Calculated properties

A Zn atom (neighbours O at 1.92, 2.03 and 2.24 Å; H at 1.67 Å; nearest metal Zn at 2.88 Å; 1.67 Å from the defect) at an O vacancy holding one H (charge -1; as H on metal; the missing O was bonded to 2 In and 2 Zn; nearest metals In at 1.5 Å, In at 2.1 Å, Zn at 2.5 Å, Zn at 2.6 Å and Ga at 3.9 Å) in amorphous InGaZnO4 of low density (5.24 g/cm³) was studied in HSE06 on r2SCAN geometries (remark: such values missed their lab check; a learned potential made the glass; metals trap two of the electrons, and in HSE06 such forms are almost never as stable as charge +1), where its C_Q(⁶⁷Zn) equals 24.7 MHz and its EFG tensor asymmetry equals 0.38.